ordered CaIrGa0.5Al1.5 (space group No. 8) by r²SCAN -> aluminum 3p occupation number per atom 2.3, centre of gravity of the occupied Al 3p states with respect to the Fermi energy -3.07 eV
CuTi3Sn2(PO4)6 (space group No. 1) by r2SCAN+U -> tin 5p occupation number per atom 0.9, centroid of the occupied Sn 5p PDOS (E_VBM = 0) -3.07 eV, phosphorus 3p occupation number per atom 1.0, centroid of the occupied P 3p PDOS (E_VBM = 0) -5.57 eV, oxygen 2p occupation number per atom 5.0, centroid of the occupied O 2p PDOS (E_VBM = 0) -3.34 eV
La4CrGa12 (space group No. 229) by r²SCAN -> gallium 4s occupation number per atom 1.1, centre of gravity of the occupied Ga 4s states with respect to the Fermi energy -5.88 eV, gallium 4p occupation number per atom 2.0, centre of gravity of the occupied Ga 4p states with respect to the Fermi energy -2.89 eV
Ti2MnNiIr2Ga2 (space group No. 115) by r²SCAN -> titanium 3d occupation number per atom 2.9, centre of gravity of the occupied Ti 3d states with respect to the Fermi energy -2.63 eV, manganese 3d occupation number per atom 5.6, centre of gravity of the occupied Mn 3d states with respect to the Fermi energy -3.15 eV, nickel 3d occupation number per atom 8.8, centre of gravity of the occupied Ni 3d states with respect to the Fermi energy -2.42 eV